Computed values

ordered Hf$_{0.5}$Zr$_{0.5}$O$_2$ (Pc, monoclinic), Ti on the Hf site (TiHf), polar orthorhombic phase, Hf and Zr in alternate (001) planes, charge -1, spin 1/2, about C1 symmetry, nucleus: O with 1 Hf at 2.01 Å, 1 Zr at 2.11 Å and 1 Ti at 2.13 Å, 2.13 Å from the atom with the most spin by r2SCAN on HSE06 geometries -> ¹⁷O nuclear quadrupole coupling e²Qq/h 1.61 MHz, net unpaired spin inside the atomic Voronoi polyhedron 0.014 electrons
Sc(N(CH3)2)3 adsorbed on Sc/Si-terminated ScSi(010) (axes c < a < b) by detailed balance with unit sticking on rev-vdW-DF2 (remark: this method missed its lab check on binding energies; the program warned about an electronic state) -> log10 k$_{des}$ (s⁻¹) at 200 °C -20.5, log10 k$_{des}$ (s⁻¹) at 300 °C -13.5, log10 k$_{des}$ (s⁻¹) at 400 °C -8.7
SiO$_2$/Si(110) stack (structure 2), O atom (bonded to 2 Si at 1.61 to 1.68 Å with an angle of 152°; 3.5 Å from the defect's centre; at the interface) at a Si dangling bond (backed by three Si, a centre of the Pb family) (charge -1; 0.9 Å into the Si from the interface) in a stack by PBEsol ΔSCF on HSE06 geometries (remark: atoms' shifts narrowly missed their lab check; one small model of the interface) -> change in the same atom's O 1s binding energy on introducing the defect -0.46 eV, initial-state O 1s binding energy shift relative to the same atom in the defect-free structure -0.44 eV, final-state term of ΔE$_B$(O 1s) relative to the same atom in the defect-free model -0.02 eV
CH3C(CH2)(CH3)N adsorbed on Mo(110) precovered with 7.1 Cl per nm², 1.12 nm² cell by rev-vdW-DF2 (remark: this method missed its lab check on clean surfaces; the layer rearranges into a higher form than its reference, and a lower one may exist) -> reaction energy to form it from the gases CH$_4$, NH$_3$ and H$_2$ 2.72 eV, adsorption energy penalty vs. the clean surface (positive = weaker binding) 1.61 eV
bare Co(0001), reaction [C4H9S]* + HfCl4 → Cl* + [C4H9S]HfCl3 at a full inhibitor layer of butanethiol (bound by BuSH → C4H9S* + ½ H2; 6.1 per nm²), 1.47 nm² cell, gas at 10 Pa by transition-state theory on optB88-vdW//r2SCAN+rVV10 (remark: not checked against measurements; a higher saddle may lie on the way; an inhibitor lifts off the surface, over an unknown barrier; an unconfirmed saddle; with estimated vibrations) -> Arrhenius activation energy of the surface reaction starting from the adsorbed state at 250 °C 1.95 eV, log k (base 10, k in s⁻¹) for the surface reaction from the adsorbed state at 250 °C -6.7, decadic logarithm of the reverse reaction rate constant, k in s⁻¹, at 250 °C 1.4, log10 of the reaction probability at 250 °C -20.4
one added water molecule (whole or as two hydroxyls) in amorphous In-Zn oxide (In:Zn = 1:5), at a site beside a void where it rests at charge 0 as two hydroxyls, with O bonded to Zn at 1.94 Å, Zn at 1.98 Å, Zn at 2.30 Å, and O bonded to Zn at 1.97 Å, Zn at 2.16 Å, Zn at 2.22 Å, Fermi level at the conduction band minimum, against water vapour by HSE06 (relaxed in HSE06) (remark: a learned potential made the glass; not checked against measurements, and a related check on crystals missed; without dispersion; one site in one model) -> E$_{form}$, charge state 0 -0.65 eV
wurtzite AlN (P6$_3$mc, hexagonal), Ge on the Al site paired with interstitial N ($\mathrm{Ge_{Al}}$–$\mathrm{N_{i}}$), charge 0, atom: Ge with 4 N at 1.75 to 1.89 Å, part of the defect by HSE06 ΔSCF on r2SCAN geometries (remark: such values missed their lab check) -> Ge 2p core-level binding energy shift relative to substitutional Ge on the Al site in charge state +1 -1.01 eV
N_O defect in a-In-Zn-O (In/Zn = 1/2), charge +1, as N bonded to an O, with O bonded to Zn at 2.08 Å, In at 2.23 Å, In at 2.28 Å, and N bonded to Zn at 2.02 Å, In at 2.12 Å, In at 2.18 Å by r2SCAN meta-GGA (remark: a learned potential made the glass) -> O–N bond length 1.496 Å, highest harmonic LVM wavenumber of the defect in a rigid host 819 cm^-1, QTAIM charge of that O atom -0.90 e, QTAIM charge of that N atom -0.87 e
the reaction NH2NH* → NHNH* + H* on Ru(0001) precovered with 9.8 F per nm², 1.02 nm² cell by r2SCAN+rVV10//rev-vdW-DF2 (remark: not checked against measurements) -> ΔE$_r$ (each adsorbed species calculated separately) 0.95 eV
a-Al$_2$O$_3$ functionalized with OH at 7.2 groups/nm², Mo atom (bonded to 6 F, and to O of the surface) of intact adsorbed MoF6, coverage 0.90 per nm² by r2SCAN+rVV10 (remark: one small patch, and a learned potential made the glass; the surface is metastable, as it has a lower form; includes a rearrangement of the slab; at best metastable, as a reacted form is lower; a bond of the surface opens) -> shortest Mo–F bond length 1.85 Å, longest Mo-F bond distance 2.12 Å, Mo–O(surf) bond length 1.84 Å, vertical distance above the highest heavy atom of the adsorbate-free surface -0.3 Å
gas-phase ion-pair formation e⁻ + Et2S2 → CH3CH2SSCH2CH2⁺ (rearranged) + H⁻ + e⁻, parent molecule: diethyl disulfide by CCSD(T)//ωB97X-D3(BJ) (remark: not checked against measurements) -> E$_{th}$ (thermochemical, 0 K) 9.78 eV
glassy InGaZnO$_4$, In atom (neighbours O at 2.08, 2.12, 2.21 and 2.23 Å; nearest metal Zn at 2.84 Å; 1.8 Å from the defect) with the most spin in its sphere at an O vacancy (charge +1; the missing O was bonded to 3 In and 1 Zn; nearest metals In at 1.8 Å, Zn at 1.9 Å, In at 2.5 Å, In at 2.6 Å and Ga at 3.5 Å) by LAK on r2SCAN geometries (remark: not checked against measurements; a learned potential made the glass; the isotropic part lacks core polarization; this form is never the stable one in HSE06) -> a$_{iso}$(¹¹⁵In) 3003 MHz, principal value of A(¹¹⁵In) with the smallest magnitude 2898 MHz, intermediate-magnitude principal value of the ¹¹⁵In hyperfine tensor 2900 MHz, strongest principal hyperfine coupling to the indium-115 nucleus 3210 MHz